Calculated properties

diamond cubic Si in Fd-3m, Al on Si's site next to Ga on Si's site, charge -1, spin 1/2, about C3v symmetry, nucleus: Si with 4 Si at 2.35 to 2.36 Å, 3.71 Å from the atom with the most spin, mean of 3 alike; HSE06 (remark: the isotropic part lacks core polarization); isotropic HFCC of ²⁹Si -20.6 MHz; ²⁹Si anisotropic hyperfine parameter b (with A∥ = a + 2b) -4.01 MHz